Calculated properties

We ran PET-OMat-S (machine-learned potential) on cubic Ag2O [Pn-3m] (-0.8% uniaxial strain along [110]) and found that its E_strain is -0.168 meV atom⁻¹ and its σ (uniaxial, tension positive) is 0.077 GPa.